{"formula": "alpha-GeTe", "sg": "R3m", "case": "-1% uniaxial strain along [1-100]", "xc": "DFT-LDA", "lowest optical phonon at the zone centre (negative if imaginary) [cm⁻¹]": 84.20}